DFT results

## (10-11)-oriented Co2 Ni2 Pd1 surface (space group No. 166), d_slab = 8.8 Å
TM results
density of states within about 0.2 eV of the Fermi level: 1.185 states/eV per atom
spin polarisation near the Fermi level: -69.24 %
largest spin moment on one atom: 1.938 μB